1. Hf5ZnSb3 (P63/mcm): r²SCAN degree of elongation of the equilibrium particle shape 1.19, particle flatness (Wulff model) 1, dominant facet family's share of the equilibrium crystal shape (ECS) area 55 %, weighted surface energy of the Wulff shape 1.32 J m⁻², energy of formation for a particle 5 nanometres in size -0.351 eV/atom, sphericity (Wulff construction) 0.93
2. NTi2 (P4/mmm): r²SCAN degree of elongation of the equilibrium particle shape 1.24, particle flatness (Wulff model) 1, dominant facet family's share of the equilibrium crystal shape (ECS) area 68 %, weighted surface energy of the Wulff shape 1.877 J m⁻², energy of formation for a particle 5 nanometres in size -1.145 eV/atom
3. CNb2S MAX phase (P63/mmc): r²SCAN degree of elongation of the equilibrium particle shape 1, particle flatness (Wulff model) 1.4, dominant facet family's share of the equilibrium crystal shape (ECS) area 38 %, weighted surface energy of the Wulff shape 1.38 J m⁻², energy of formation for a particle 5 nanometres in size -0.783 eV/atom, sphericity (Wulff construction) 0.90
4. ordered Mg0.2Hg0.8Se (I-4m2): r2SCAN+rVV10 degree of elongation of the equilibrium particle shape 1, particle flatness (Wulff model) 1.464, weighted surface energy of the Wulff shape 0.33 J m⁻², energy of formation for a particle 5 nanometres in size -0.387 eV/atom, sphericity (Wulff construction) 0.88
5. Mn7F16 (R-3): r2SCAN+U degree of elongation of the equilibrium particle shape 1.39, particle flatness (Wulff model) 1, dominant facet family's share of the equilibrium crystal shape (ECS) area 81 %, weighted surface energy of the Wulff shape 0.44 J m⁻², energy of formation for a particle 5 nanometres in size -2.812 eV/atom, sphericity (Wulff construction) 0.861
6. NaPt2Se3 (P-3m1): r2SCAN+rVV10 degree of elongation of the equilibrium particle shape 1, particle flatness (Wulff model) 3.38, dominant facet family's share of the equilibrium crystal shape (ECS) area 59 %, weighted surface energy of the Wulff shape 0.558 J m⁻², energy of formation for a particle 5 nanometres in size -0.512 eV/atom, sphericity (Wulff construction) 0.73
7. Ca3Co4Ge4 (I-43m): r²SCAN degree of elongation of the equilibrium particle shape 1, particle flatness (Wulff model) 1, weighted surface energy of the Wulff shape 1.31 J m⁻², energy of formation for a particle 5 nanometres in size -0.261 eV/atom, sphericity (Wulff construction) 0.98, {100} Wulff area fraction 0.0 %
8. CN2Ti4 (Cmcm): r²SCAN degree of elongation of the equilibrium particle shape 1.07, particle flatness (Wulff model) 1.04, dominant facet family's share of the equilibrium crystal shape (ECS) area 43 %, weighted surface energy of the Wulff shape 2.13 J m⁻², energy of formation for a particle 5 nanometres in size -1.236 eV/atom, sphericity (Wulff construction) 0.90
9. perovskite IrO3Sr (Pnma): r²SCAN degree of elongation of the equilibrium particle shape 1.16, particle flatness (Wulff model) 1.06, dominant facet family's share of the equilibrium crystal shape (ECS) area 28 %, weighted surface energy of the Wulff shape 1.16 J m⁻², energy of formation for a particle 5 nanometres in size -1.683 eV/atom, sphericity (Wulff construction) 0.95
10. chalcopyrite As2SiZn: r2SCAN+rVV10 degree of elongation of the equilibrium particle shape 1.02, particle flatness (Wulff model) 1, dominant facet family's share of the equilibrium crystal shape (ECS) area 44 %, weighted surface energy of the Wulff shape 0.96 J m⁻², energy of formation for a particle 5 nanometres in size -0.105 eV/atom, sphericity (Wulff construction) 0.942
11. O16P5Ti2 (P2/c): r²SCAN degree of elongation of the equilibrium particle shape 1.08, particle flatness (Wulff model) 1.13, dominant facet family's share of the equilibrium crystal shape (ECS) area 28 %, weighted surface energy of the Wulff shape 0.805 J m⁻², energy of formation for a particle 5 nanometres in size -2.490 eV/atom, sphericity (Wulff construction) 0.90
12. Nb5Pd2 (I4/mmm): r2SCAN+rVV10 degree of elongation of the equilibrium particle shape 1, particle flatness (Wulff model) 1.21, dominant facet family's share of the equilibrium crystal shape (ECS) area 24.3 %, weighted surface energy of the Wulff shape 2.48 J m⁻², energy of formation for a particle 5 nanometres in size 0.139 eV/atom, sphericity (Wulff construction) 0.95
13. vaterite-type BGdO3 (C2/c): r²SCAN degree of elongation of the equilibrium particle shape 1.58, particle flatness (Wulff model) 1.029, dominant facet family's share of the equilibrium crystal shape (ECS) area 45 %, weighted surface energy of the Wulff shape 1.03 J m⁻², energy of formation for a particle 5 nanometres in size -3.212 eV/atom, sphericity (Wulff construction) 0.89
14. Ba2CuO4Sc (P4/mmm): r²SCAN degree of elongation of the equilibrium particle shape 1.196, particle flatness (Wulff model) 1, dominant facet family's share of the equilibrium crystal shape (ECS) area 47 %, weighted surface energy of the Wulff shape 0.94 J m⁻², energy of formation for a particle 5 nanometres in size -2.678 eV/atom, sphericity (Wulff construction) 0.95
15. NiO6V2 (P-1): r2SCAN+U degree of elongation of the equilibrium particle shape 1.08, particle flatness (Wulff model) 1.51, dominant facet family's share of the equilibrium crystal shape (ECS) area 31 %, weighted surface energy of the Wulff shape 0.65 J m⁻², energy of formation for a particle 5 nanometres in size -2.047 eV/atom
16. MoN6Ti5 (C2/m): r²SCAN degree of elongation of the equilibrium particle shape 1, particle flatness (Wulff model) 1.01, dominant facet family's share of the equilibrium crystal shape (ECS) area 66 %, weighted surface energy of the Wulff shape 1.388 J m⁻², energy of formation for a particle 5 nanometres in size -1.553 eV/atom, sphericity (Wulff construction) 0.81
17. F8Sb2Zn (C2/m): r²SCAN degree of elongation of the equilibrium particle shape 1.56, particle flatness (Wulff model) 2.3, dominant facet family's share of the equilibrium crystal shape (ECS) area 51 %, weighted surface energy of the Wulff shape 0.17 J m⁻², energy of formation for a particle 5 nanometres in size -2.459 eV/atom
18. Ga3YZr (Cmcm): r²SCAN degree of elongation of the equilibrium particle shape 1.13, particle flatness (Wulff model) 1, weighted surface energy of the Wulff shape 1.39 J m⁻², energy of formation for a particle 5 nanometres in size -0.500 eV/atom, sphericity (Wulff construction) 0.93
19. ordered In0.5Al0.5O (R-3m): r²SCAN degree of elongation of the equilibrium particle shape 1, particle flatness (Wulff model) 2.08, dominant facet family's share of the equilibrium crystal shape (ECS) area 38 %, weighted surface energy of the Wulff shape 0.872 J m⁻², energy of formation for a particle 5 nanometres in size -2.296 eV/atom, sphericity (Wulff construction) 0.83
20. GeMg2Rh (P63/mmc): r²SCAN degree of elongation of the equilibrium particle shape 1, particle flatness (Wulff model) 1.32, dominant facet family's share of the equilibrium crystal shape (ECS) area 29.9 %, weighted surface energy of the Wulff shape 1.15 J m⁻², energy of formation for a particle 5 nanometres in size -0.360 eV/atom, sphericity (Wulff construction) 0.94
21. CaNi3P2 (C2/m): r²SCAN degree of elongation of the equilibrium particle shape 1.02, particle flatness (Wulff model) 1.08, dominant facet family's share of the equilibrium crystal shape (ECS) area 39 %, weighted surface energy of the Wulff shape 1.267 J m⁻², energy of formation for a particle 5 nanometres in size -0.687 eV/atom, sphericity (Wulff construction) 0.92
22. Ba8Nb7O24 (P3m1): r²SCAN (remark: with most of the surface rearranged) degree of elongation of the equilibrium particle shape 1, particle flatness (Wulff model) 1.71, dominant facet family's share of the equilibrium crystal shape (ECS) area 47 %, weighted surface energy of the Wulff shape 0.76 J m⁻², energy of formation for a particle 5 nanometres in size -3.044 eV/atom, sphericity (Wulff construction) 0.84
23. InNb6Ta (Pm-3): r²SCAN degree of elongation of the equilibrium particle shape 1, particle flatness (Wulff model) 1, dominant facet family's share of the equilibrium crystal shape (ECS) area 37.8 %, weighted surface energy of the Wulff shape 2.37 J m⁻², energy of formation for a particle 5 nanometres in size 0.270 eV/atom, sphericity (Wulff construction) 0.98
24. BaIn4Se7 (Pmn21): r2SCAN+rVV10 (remark: with most of the surface rearranged) degree of elongation of the equilibrium particle shape 1.041
25. Te2W (Pmn21): r2SCAN+D4 degree of elongation of the equilibrium particle shape 1.1, particle flatness (Wulff model) 3.87, dominant facet family's share of the equilibrium crystal shape (ECS) area 65 %, weighted surface energy of the Wulff shape 0.33 J m⁻², energy of formation for a particle 5 nanometres in size -0.022 eV/atom, sphericity (Wulff construction) 0.68
26. Ni3S8 (R-3): r2SCAN+rVV10 degree of elongation of the equilibrium particle shape 1, particle flatness (Wulff model) 1, dominant facet family's share of the equilibrium crystal shape (ECS) area 65 %, weighted surface energy of the Wulff shape 0.662 J m⁻², energy of formation for a particle 5 nanometres in size -0.243 eV/atom, sphericity (Wulff construction) 0.91
27. ILa4S3 (P63/mmc): r²SCAN degree of elongation of the equilibrium particle shape 1, particle flatness (Wulff model) 1.74, dominant facet family's share of the equilibrium crystal shape (ECS) area 50 %, weighted surface energy of the Wulff shape 0.63 J m⁻², energy of formation for a particle 5 nanometres in size -1.985 eV/atom, sphericity (Wulff construction) 0.87
28. monoclinic BaBiO3 (C2/m): r²SCAN degree of elongation of the equilibrium particle shape 1.083, particle flatness (Wulff model) 1.06, dominant facet family's share of the equilibrium crystal shape (ECS) area 19 %, weighted surface energy of the Wulff shape 0.65 J m⁻², energy of formation for a particle 5 nanometres in size -1.910 eV/atom, sphericity (Wulff construction) 0.95
29. YZnSn (P63/mmc): r2SCAN+rVV10 degree of elongation of the equilibrium particle shape 1, particle flatness (Wulff model) 1.101, weighted surface energy of the Wulff shape 1.27 J m⁻², energy of formation for a particle 5 nanometres in size -0.475 eV/atom, sphericity (Wulff construction) 0.94
30. antifluorite Rb2Se (Fm-3m): r2SCAN+rVV10 degree of elongation of the equilibrium particle shape 1, particle flatness (Wulff model) 1, weighted surface energy of the Wulff shape 0.21 J m⁻², energy of formation for a particle 5 nanometres in size -1.182 eV/atom
31. Li2PdGe (F-43m): r2SCAN+rVV10 degree of elongation of the equilibrium particle shape 1, particle flatness (Wulff model) 1, dominant facet family's share of the equilibrium crystal shape (ECS) area 72 %, weighted surface energy of the Wulff shape 0.977 J m⁻², energy of formation for a particle 5 nanometres in size -0.430 eV/atom, sphericity (Wulff construction) 0.92
32. Cu4GaPu (Cmmm): r²SCAN degree of elongation of the equilibrium particle shape 1.09, particle flatness (Wulff model) 1.14, weighted surface energy of the Wulff shape 1.391 J m⁻², energy of formation for a particle 5 nanometres in size -0.027 eV/atom